First-principles data

Sn₃SSeTe [I4mm] (-2% biaxial strain in the (100) plane) was studied in CHGNet 0.3.0 (machine-learned potential), where its ΔE vs. the undeformed cell equals 0.921 meV per atom and its average of the two in-plane principal stresses (tension taken as positive) equals -0.236 GPa.